CdHg3I5Br3 in Pmm2
functional: PBE+D3(BJ)
alloy formation enthalpy from the Pmm2 parent compounds CdHg$_{3}$I$_{8}$ and CdHg$_{3}$Br$_{8}$: -0.621 meV per atom